Simulation summary

- Li2MnSiSe4 (space group I-42m), +1.5% biaxial strain in the (001) plane: GGA-PBEsol calculated band-gap energy 0.95 eV
- MgLa2ZrO6 (space group R-3): M06-HF calculated band-gap energy 13.31 eV